First-principles data

crystal & functional & remark & calculated gate dielectric bandgap [eV] \\
\hline
a-Ga$_{0.9}$Y$_{0.1}$O$_{1.29}$N$_{0.14}$ on a GaN substrate & dielectric-dependent PBE0 & a learned potential made the glass & 4.450 \\